r²SCAN gives CsRbLi2Zn2O4 (space group C222) a Cs–neighbour distance averaged over the 22 closest atoms of 3.404 Å.